| Crystal | Symmetry | Functional | Result |
|---|---|---|---|
| K3SbS4 | Cmc21 | r2SCAN+rVV10 | energy of formation -1.08 eV per atom |
| Al2N3Ti5 | R-3m, No. 166 | r²SCAN | states at the Fermi level per eV per atom of its element (Al 3p) 0.12; states at the Fermi level per eV per atom of its element (Ti 3d) 0.89; states at the Fermi level per eV per atom of its element (N 2p) 0.11 |
| Cl3NNp2 | C2/m, No. 12 | r2SCAN+U | mean Bader basin volume (Np) 20.8 Å³; mean Bader basin volume (N) 16.3 Å³; mean Bader basin volume (Cl) 30.1 Å³ |
| Hf3Fe8Zn | R3m | r²SCAN | volume 14.0 Å³ per atom |